Computed values

[vdW-DF-C09] NiPt2Zn (P4/mmm): E_f = -0.32 eV atom⁻¹
[PET-OMat-S (machine-learned potential)] Ga3Al3P4As2 (No. 156): E_f = -0.47 eV atom⁻¹
[MS-B86bl] LiYAuAl (No. 216): E_f = -0.68 eV atom⁻¹
[RPA@r²SCAN] B6Si (R-3m): E_f = 0.03 eV atom⁻¹; vs experimental value: B6Si (phase not stated): formation enthalpy -122 kJ/mol